Simulation summary

Compound; Method; Remark; Conduction-band offset ΔE_c (barrier for electrons) [eV]
amorphous B0.5La0.5O0.91N0.39 on GaN; r2SCAN with hybrid band edges; "a learned potential made the glass; this method failed a lab check: barrier for electrons"; 1.954